Within hybrid DFT (HSE06), TaNiGa [Cmcm] is found to have a theoretical electronic band gap of 0.0 eV.

Within DFT (r2SCAN), trigonal Ti$_2$Mg$_6$N [P$\bar{3}$m1, No. 164] is found to have an enthalpy of formation of -0.5 eV/atom.